Simulation summary

According to PET-OMat-S (machine-learned potential), Sn3Ge2Si3 [P3m1, #156] has a lowest optical phonon at the zone centre (negative if imaginary) of 11.12 cm⁻¹.
According to MACE-MPA-0 (machine-learned potential), SrMgZnGa2 [I-4m2, #119] has a lowest optical phonon at the zone centre (negative if imaginary) of 79.21 cm⁻¹.
According to HSE06, ZrGeSb [P4/nmm] (+1% uniaxial strain along [001]) has a lowest optical phonon at the zone centre (negative if imaginary) of 99.96 cm⁻¹.
According to PBEsol, AgScGeS4 [I-4] (on the lattice of AgAlGeS4) has a lowest optical phonon at the zone centre (negative if imaginary) of 37.19 cm⁻¹.
At the PET-OMat-S (machine-learned potential) level, HfTi2In3 [P-3m1, #164] shows a lowest optical phonon at the zone centre (negative if imaginary) of 50.90 cm⁻¹.
According to HSE06, Mg2Zn3Se3Te2 [R3m] has a lowest optical phonon at the zone centre (negative if imaginary) of 27.79 cm⁻¹.
At the GFN1-xTB (tight binding) level, GeBi4Te7 [P-3m1, #164] (-2.4% axial strain along [11-20] at fixed cross-section) shows a lowest optical phonon at the zone centre (negative if imaginary) of -147.6 cm⁻¹.
According to r2SCAN, CdZn3S4 [R3m, #160] (pressure: 3 GPa) has a lowest optical phonon at the zone centre (negative if imaginary) of 37.45 cm⁻¹, a mean electronic relative permittivity of 5.465, a long-wavelength refractive index (mean over directions) of 2.338 and a birefringence (extraordinary less ordinary index) of 0.046.
According to HSE06, Ta3W2Co [P4/mmm] has a lowest optical phonon at the zone centre (negative if imaginary) of 65.56 cm⁻¹.
At the HISS level, Hf2RuN3 [Immm, #71] shows a lowest optical phonon at the zone centre (negative if imaginary) of 95.55 cm⁻¹.
At the PBEsol level, In5AlP4Sb2 [P3m1, #156] (+1.5% axial strain along [1-100] at fixed cross-section) shows a lowest optical phonon at the zone centre (negative if imaginary) of 25.24 cm⁻¹.
At the PET-MAD-S 1.6 (machine-learned potential) level, BaCuZnGa2 [I-4m2, #119] shows a lowest optical phonon at the zone centre (negative if imaginary) of 55.87 cm⁻¹.
According to PET-OMat-S (machine-learned potential), CdZn3O4 [R-3m, #166] has a lowest optical phonon at the zone centre (negative if imaginary) of 72.71 cm⁻¹.
According to PBEsol, GaSb3As4 [P-3m1] (on the lattice of GaAl3As4) has a lowest optical phonon at the zone centre (negative if imaginary) of 69.29 cm⁻¹.
According to r2SCAN, ScAlTa2O8 [Imm2, #44] has a lowest optical phonon at the zone centre (negative if imaginary) of 89.22 cm⁻¹, a mean lattice thermal conductivity at 300 K of 8.650 W/(m K) and a mean lattice thermal conductivity at 300 K with a single isotope of each element of 8.652 W/(m K).
According to HSE06, NiAu3Al8 [Pm-3m, #221] has a lowest optical phonon at the zone centre (negative if imaginary) of 96.01 cm⁻¹.